When Ta diffusion along the bcc Mo Σ5[001](210) STGB is calculated with RPBE (remark: the same calculation in r2SCAN missed its lab check; may depend on the cell's width), the relative stability of the Ta_Mo–V_Mo pair (energy above the most stable Ta state there) is 0.43 eV.